Task: estimate the r2SCAN+rVV10 result for tetragonal Li4Cd3Ga (P-4m2).
Answer: magnetic moment per atom 0.00 μB per atom